DFT results

We ran PBEsol ΔSCF on r2SCAN+rVV10 geometries on a C atom (in C2H6N; bonded to 3 H and N; one of 4 alike) of the adsorbed product of the step Ti(NMe2)3* → Ti(NMe2)2* + NMe2* (earlier: Ti(NMe2)4 dissociates at its bond to NMe2) on bare Cu(111) slab (coverage 1.14 per nm²) (remark: its lab check passed, but had no case like this; the product may have lower forms) and found that its EB(C 1s) (EF = 0, calibrated to one experimental line) is 285.13 eV. When a C atom (in C13H17O4Zr; bonded to H, 2 C and Zr; C-C 1.41 to 1.42 Å, C-Zr 2.52 Å; one of 4 alike) of the adsorbed product of the step O-Zr(MeCp)2(OMe)* + O3 → O-Zr(MeCp)(OMe)(MeCpO3)* (earlier: Zr(MeCp)2Me(OMe) binds at O-H and loses Me as CH4) on OH-terminated α-cristobalite SiO2(101) bearing 4.9 single Si–OH groups per square nanometer (coverage 0.61 per nm²) is calculated with HSE06 ΔSCF on r2SCAN+rVV10 geometries (remark: its lab check passed, but had no case like this; the product may have lower forms), the binding energy Eb of the carbon 1s level with respect to the vacuum level of the surface without adsorbates (calibrated to one measured line) is 290.70 eV. When a C atom (bonded to O and 2 C, and to Pd of the surface; C-O 1.33 Å, C-C 1.47 to 1.53 Å, C-surface Pd 2.12 Å) of intact adsorbed hexafluoroacetylacetone (enol) on bare Pd(111) slab (coverage 0.95 per nm²) is calculated with RPBE ΔSCF on r2SCAN+rVV10 geometries (remark: its lab check passed, but had no case like this), the EB(C 1s) (EF = 0, calibrated to one experimental line) is 285.58 eV. We ran r2SCAN ΔSCF on r2SCAN+rVV10 geometries on a C atom (bonded to 3 F and C; C-F 1.33 to 1.37 Å, C-C 1.52 Å) of intact adsorbed hexafluoroacetylacetone (enol) on surface-fluorinated monoclinic HfO2(001) bearing 7.6 bridging fluorine atoms per square nanometer (coverage 0.95 per nm²) (remark: its lab check passed, but had no case like this; one of several forms of this termination; the surface is metastable, as it has a lower form; at best metastable, as a reacted form is lower) and found that its binding energy Eb of the carbon 1s level with respect to the vacuum level of the surface without adsorbates (calibrated to one measured line) is 297.64 eV. When a C atom (bonded to 3 H and C; 2.6 Å above the adsorbate-free surface's top heavy atom; one of 2 alike) of intact adsorbed SiH2(NEt2)2 on O(2×2)/Ru(0001) surface with hcp-site O at 1/4 ML coverage (coverage 0.57 per nm²) is calculated with PBEsol ΔSCF on r2SCAN+rVV10 geometries (remark: its lab check passed, but had no case like this; partly dissociated, with a bond stretched by over 18%; at best metastable, as a reacted form is lower; a bond of the surface opens), the EB(C 1s) (EF = 0, calibrated to one experimental line) is 284.40 eV. When a surface C atom (bonded to H and 3 C; 0.1 Å above the adsorbate-free surface's top heavy atom) beside reacted acetic acid (split into C2H3O2 (on C) and H (on C)) on clean diamond(100)-(2×1) surface with symmetric dimers (coverage 0.99 per nm²) is calculated with r2SCAN ΔSCF on r2SCAN+rVV10 geometries (remark: other products may be lower), the binding energy Eb of the carbon 1s level with respect to the vacuum level of the surface without adsorbates (calibrated to one measured line) is 290.25 eV, the ΔBE(C 1s) vs. the substrate peak is -0.71 eV, the initial-state contribution to the substrate-referenced carbon 1s binding-energy shift is -0.97 eV and the relaxation contribution to the C 1s chemical shift with respect to the substrate peak is 0.26 eV. When a C atom (bonded to 3 H and C) of intact adsorbed EtSH on bare amorphous Al2O3 (coverage 0.90 per nm²) is calculated with HSE06 ΔSCF on r2SCAN+rVV10 geometries (remark: its lab check passed, but had no case like this; one small patch, and a learned potential made the glass; at best metastable, as a reacted form is lower), the binding energy Eb of the carbon 1s level with respect to the vacuum level of the surface without adsorbates (calibrated to one measured line) is 290.99 eV. We ran r2SCAN ΔSCF on r2SCAN+rVV10 geometries on a C atom (in C12H29N3Ta; bonded to N and 3 C) of reacted Ta(NtBu)(NEt2)3 (split into C12H29N3Ta (on Si) and C4H10N (on Si)) on bare Si(100), with buckled dimers (p(2×2)) (coverage 0.42 per nm²) (remark: its lab check passed, but had no case like this; other products may be lower) and found that its binding energy Eb of the carbon 1s level with respect to the vacuum level of the surface without adsorbates (calibrated to one measured line) is 291.30 eV.